pristine am-InGaZnO4 surface, Zn atom (bonded to 2 C, and to O and Zn of the surface) of intact adsorbed ZnEt2, coverage 0.86 × 10¹⁴ cm⁻² | HSE06 ΔSCF on r2SCAN+rVV10 geometries (remark: not checked against measurements; one small patch, and a learned potential made the glass; at best metastable, as a reacted form is lower) | core-level Zn 2p3/2 binding-energy shift (relative to Zn bonded to 2 C in gaseous ZnEt2): -0.37 eV